Simulation summary

## Pd4Co2Si3 in Amm2, (010) slab, thickness t = 15.5 Å
PBEsol results
work function: 4.87 eV

## MoSeTe in R3m, sheet, N = 4 layers
LDA results
remark: doubtful
work function: 5.64 eV

## GeSb2Te4, Si atom occupying a Sb lattice site (SiSb) (site 1 of 2) in a sheet, sublattice concentration 1/8
PBE results
remark: doubtful
work function: 4.95 eV

## ordered CeSi0.5Ge0.5 in Pmn21, (100) slab, thickness t = 3.9 Å
LDA results
work function: 3.02 eV